* wurtzstannite Cu₂S₄SnZn, niobium incorporated on the tin sublattice, 1 in 4: r2SCAN length of lattice vector a 7.622 Å, lattice parameter b 6.577 Å, unit-cell parameter c 6.289 Å, average distance from the dopant site to its 4 nearest neighbors 2.369 Å, change in average atomic volume -0.615 %
* trigonal InNiY in #157, titanium incorporated on the yttrium sublattice, 1 in 9: r2SCAN length of lattice vector a 7.433 Å, unit-cell parameter c 3.681 Å, average distance from the dopant site to its 11 nearest neighbors 2.944 Å, change in average atomic volume -2.327 %
* trigonal Ca₃Cu₂P₄Zn₂ in #164, neutral vacancy on the phosphorus sublattice (3-fold site), 33-atom cell: HSE06 (remark: doubtful) theoretical largest energy gap near the Fermi level 0.880 eV
* trigonal IrMgO₆Sr in #149, neutral vacancy on the oxygen sublattice, 27-atom cell, from the pure elements: PBEsol defect formation enthalpy ΔHf 0.93 eV
* tetragonal Ba₂LaO₇Ti₂ in #139, neutral interstitial carbon atom, 24-atom cell: HSE06 DOS near EF (about ±0.4 eV) 0.069 states/eV per atom
* orthorhombic N₁₀NbTi₈W in #65: PET-OMAD-S (machine-learned potential) θD from elastic constants 725.5 K
* monoclinic ordered Cs₀.₆Rb₀.₄I (100) surface in #12, 7.6 Å film: PET-MAD-S 1.6 (machine-learned potential) surface energy per unit area 0.26 J m⁻²
* monoclinic ordered SnS₁.₅Te₀.₅ in #6, germanium incorporated on the tin sublattice (site 2 of 4), 1 in 8: rev-vdW-DF2 (remark: doubtful: it includes the strain energy of another functional's geometry) energy of substitution 0.85 eV
* tetragonal F₄Fr₂Mg (100) surface in #139, 10.5 Å film: r²SCAN+SOC (remark: doubtful: it includes the strain energy of another functional's geometry) surface energy per unit area 0.37 J m⁻²
* cubic AgF₆GeTl in #216, vanadium incorporated on the germanium sublattice, 1 in 4: LAK total magnetization of the cell 1 Bohr magnetons, maximum local spin moment 1.023 Bohr magnetons
* trigonal AlCu₂Ni₃ in #164: r²SCAN+rVV10 volume per atom 11.0 Å3/atom
* La4In2O in I4/mmm: SevenNet-0 (machine-learned potential) formation energy -1.15 eV per atom